{"formula": "Hf2NbC3", "sg": "P-3m1", "xc": "PET-OMat-S (machine-learned potential)", "modulus of rigidity (Hill average) [GPa]": 174.2, "polycrystalline Young's modulus (Hill) [GPa]": 422.9, "stiffness matrix element C11 [GPa]": 471.6, "stiffness matrix element C12 [GPa]": 124.4, "stiffness matrix element C13 [GPa]": 144.5, "stiffness matrix element C33 [GPa]": 448.6}
{"formula": "Sr3Ga2SnSi", "sg": "Imm2", "case": "+0.75% shear strain between [001] and [100]", "xc": "r²SCAN", "average nearest-neighbor distance [angstrom]": 2.878, "smallest first-neighbour distance of tin [angstrom]": 2.662, "maximum distance from Sn to its first-shell neighbors [angstrom]": 2.668}
{"formula": "orthorhombic AlGa3As2Sb2", "sg": "Pmm2", "xc": "mBEEF", "heat of formation [eV atom⁻¹]": -0.31}
{"formula": "tetragonal Ga2ZnCuLa", "sg": "I-4m2", "xc": "HSE06", "lowest ω_opt(Γ) (< 0 if imaginary) [1/cm]": 61.87}
{"formula": "Hf2ZrCN", "sg": "R3m", "xc": "PET-MAD-S 1.6 (machine-learned potential)", "V/N [Å³/atom]": 14.6}
{"formula": "cubic In2Ti6O", "sg": "Fm-3m", "xc": "MS1", "heat of formation [eV atom⁻¹]": -0.80}
{"formula": "orthorhombic AgSbSe3", "sg": "Cmcm", "xc": "GGA-PBEsol", "heat of formation [eV atom⁻¹]": -0.06}
{"formula": "tetragonal ordered MgSe0.4Te0.6", "sg": "I-4m2", "xc": "GGA-PBEsol", "remark": "doubtful", "hole effective mass (harmonic mean over directions) [m_e]": 0.492}
{"formula": "Ba2La2Ag2SeS5", "sg": "Cm", "xc": "r2SCAN+D4", "mean electronic dielectric constant ε∞": 6.001, "isotropically averaged refractive index n(λ → ∞)": 2.450}
{"formula": "In2AsN", "sg": "P4/mmm", "case": "at 2 GPa", "xc": "HSE06", "V/N [Å³/atom]": 17.6}
{"formula": "rhombohedral ordered Cd0.25Hg0.75Te", "sg": "R3m", "case": "P = 0.5 GPa", "xc": "HISS", "V/N [Å³/atom]": 34.2}
{"formula": "tetragonal AlB4N5", "sg": "I-4m2", "case": "P = 2.5 GPa", "xc": "HSE06+BSE", "binding energy of the first direct exciton [eV]": 0.383, "BSE refractive index at 589 nm": 2.150}
{"formula": "KYTe2", "sg": "P-3m1", "xc": "PET-OMat-S (machine-learned potential)", "lowest ω_opt(Γ) (< 0 if imaginary) [1/cm]": 76.36, "directionally averaged lattice thermal conductivity κL at room temperature [W/(m K)]": 2.212, "lattice thermal conductivity perpendicular to the c axis at room temperature [W/(m K)]": 2.705, "κL along the c axis at room temperature [W/(m K)]": 1.225, "average lattice thermal conductivity of the isotopically pure crystal at room temperature [W/(m K)]": 2.239}
{"formula": "tetragonal CrO", "sg": "P42/mmc", "xc": "HSE06", "remark": "not the ground state; doubtful", "V/N [Å³/atom]": 12.3}
{"formula": "cubic Ru2NbGe", "sg": "Fm-3m", "case": "with the lattice vectors of HfRu2Ge", "xc": "r²SCAN", "DOS within ~0.2 eV of EF [states/eV per atom]": 1.500, "Fermi-surface average of vF [10⁵ m/s]": 1.786, "Drude plasma energy ħω_p averaged over directions [eV]": 3.473, "product of resistivity and electron mean free path, averaged over directions [10⁻¹⁶ Ω m²]": 10.27}
{"formula": "trigonal Al3Ga3P5As", "sg": "P3m1", "xc": "GGA-PBEsol", "transverse sound velocity vt of the polycrystalline aggregate [km s⁻¹]": 3.653, "θD from the mean sound velocity [K]": 440.5}
{"formula": "orthorhombic ordered GaAs0.8P0.2", "sg": "Imm2", "xc": "GGA-PBEsol", "hole effective mass (harmonic mean over directions) [m_e]": 0.109, "modulus of rigidity (Hill average) [GPa]": 45.09, "polycrystalline Young's modulus (Hill) [GPa]": 111.9, "ν_VRH": 0.241, "HV (empirical estimate) [GPa]": 6.808}
{"formula": "Pb2HfZrO6", "sg": "P1", "xc": "r²SCAN", "remark": "doubtful: the cells may differ in a second way, such as a distortion that only some of them made, so their differences needn't come from the stated change", "mean electronic dielectric constant ε∞": 5.452}
{"formula": "orthorhombic Ag5Pd", "sg": "Cmmm", "case": "(100) plane strained biaxially by +2.4%, remaining dimensions unchanged", "xc": "PET-MAD-S 1.6 (machine-learned potential)", "lowest ω_opt(Γ) (< 0 if imaginary) [1/cm]": 79.01}
{"formula": "CdMnSn", "sg": "P4/nmm", "xc": "PBEsol+SOC", "remark": "not the ground state", "net spin moment [Bohr magnetons per atom]": 0.00}
{"formula": "LaScNiCu", "sg": "Amm2", "xc": "GGA-PBEsol", "DOS within ~0.2 eV of EF [states/eV per atom]": 0.834, "modulus of rigidity (Hill average) [GPa]": 23.75, "polycrystalline Young's modulus (Hill) [GPa]": 63.56, "Drude plasma energy ħω_p averaged over directions [eV]": 3.460, "product of resistivity and electron mean free path, averaged over directions [10⁻¹⁶ Ω m²]": 14.40, "ν_VRH": 0.338}
{"formula": "orthorhombic AlGa3P2As2", "sg": "Fmm2", "xc": "HSE06", "computed direct gap Eg,dir [eV]": 2.108}
{"formula": "orthorhombic ordered Mg0.75Zn0.25O", "sg": "Cmmm", "case": "P = 8 GPa", "xc": "HSE06+BSE", "BSE refractive index at 589 nm": 1.887}
{"formula": "orthorhombic ZrBe", "sg": "Cmcm", "xc": "GGA-PBEsol", "ν_VRH": 0.330, "polycrystalline longitudinal sound velocity [km s⁻¹]": 5.508, "transverse sound velocity vt of the polycrystalline aggregate [km s⁻¹]": 2.775, "θD from the mean sound velocity [K]": 371.0}
{"formula": "Mo2Ag2Cu", "sg": "I4mm", "case": "+0.8% uniaxial strain along [001]", "xc": "MACE-MPA-0 (machine-learned potential)", "V/N [Å³/atom]": 15.7}
{"formula": "rhombohedral Zr3S2Se4", "sg": "R3", "case": "ε = +2% along [0001], all other strain components zero", "xc": "rVV10", "computed Eg [eV]": 0.51}
{"formula": "Co2GaAl", "sg": "P4/mmm", "xc": "GGA-PBEsol", "DOS within ~0.2 eV of EF [states/eV per atom]": 0.587, "Fermi-surface average of vF [10⁵ m/s]": 2.490, "modulus of rigidity (Hill average) [GPa]": 97.42, "polycrystalline Young's modulus (Hill) [GPa]": 251.2, "stiffness matrix element C11 [GPa]": 271.5, "stiffness matrix element C12 [GPa]": 164.5}
{"formula": "NiAs-type CrTe", "xc": "HSE06", "net spin moment [Bohr magnetons per atom]": 2.00, "experiment": "saturation moment per atom 1.23 μB (NiAs type)"}
{"formula": "cubic Co2Yb", "sg": "Fd-3m", "case": "(001) plane strained biaxially by +3%, remaining dimensions unchanged", "xc": "GGA-PBEsol", "lowest ω_opt(Γ) (< 0 if imaginary) [1/cm]": 102.3}
{"formula": "monoclinic Ga2AlCu3O6", "sg": "C2/m", "xc": "HISS", "conduction-band effective mass [m_e]": 0.57}
{"formula": "tetragonal RbFr2H3", "sg": "I4/mmm", "case": "-2% isotropic strain within the (100) plane", "xc": "GGA-PBEsol", "V/N [Å³/atom]": 29.4}
{"formula": "orthorhombic ZrLiNO", "sg": "Pmmn", "xc": "r²SCAN", "heat of formation [eV atom⁻¹]": -2.37}